DFT results

compound & symmetry & case & theory & remark & result \\
\hline
CrVB$_{2}$ & Amm2 & +2.25% biaxial strain in the (001) plane, other dimensions held & SCAN+rVV10 & - & density of states within about 0.2 eV of the Fermi level 0.539 states/eV per atom; mean Fermi velocity 3.533 10⁵ m/s \\
AlPt$_{7}$ & Fm$\bar{3}$m & - & MS0 & doubtful & density of states within about 0.2 eV of the Fermi level 0.993 states/eV per atom \\
YMg$_{3}$Te$_{4}$ & Cmmm & - & hybrid DFT (HSE06) & - & density of states within about 0.2 eV of the Fermi level 0.283 states/eV per atom \\
NbMo5 & P-3m1 & - & TM & - & density of states within about 0.2 eV of the Fermi level 0.516 states/eV per atom \\
Ir2InB & Cmcm & -1% uniaxial strain along [010] & DFT (r2SCAN) & doubtful: the average over energy may be far from the value at the Fermi level itself, and can even change the other way & density of states within about 0.2 eV of the Fermi level 0.292 states/eV per atom \\
YCa$_{2}$S$_{3}$ & P$\bar{3}$m1 & - & r2SCAN+D3(BJ)-ATM & - & density of states within about 0.2 eV of the Fermi level 0.216 states/eV per atom \\
Mn$_{8}$Ge & I4/mmm & +1.6% biaxial strain in the (001) plane, other dimensions held & DFT-PBEsol & - & density of states within about 0.2 eV of the Fermi level 1.229 states/eV per atom; energy relative to the unstrained cell 9.479 meV/atom; mean in-plane stress, positive in tension 8.520 GPa \\
GdHgGa & P63/mmc & +2% uniaxial strain along [1-100], other dimensions held & DFT-PBEsol & - & density of states within about 0.2 eV of the Fermi level 0.642 states/eV per atom; spin polarisation near the Fermi level -24.57 %; largest spin moment on one atom 6.891 μB; energy relative to the unstrained cell 3.801 meV/atom; uniaxial stress, positive in tension 2.882 GPa \\
NiPt$_{3}$Fe$_{4}$ & I4/mmm & - & DFT-PBEsol & - & density of states within about 0.2 eV of the Fermi level 0.644 states/eV per atom; spin polarisation near the Fermi level -42.59 %; largest spin moment on one atom 2.784 μB \\
Sn$_{4}$ZnCo$_{2}$ & R$\bar{3}$m & - & LAK & - & density of states within about 0.2 eV of the Fermi level 0.447 states/eV per atom \\
Bi$_{5}$SnBa$_{2}$ & I4mm & - & BLYP & - & density of states within about 0.2 eV of the Fermi level 0.463 states/eV per atom \\
Sc$_{2}$Bi$_{2}$O & P4/mmm & at 8 GPa & DFT (LDA) & - & density of states within about 0.2 eV of the Fermi level 0.795 states/eV per atom \\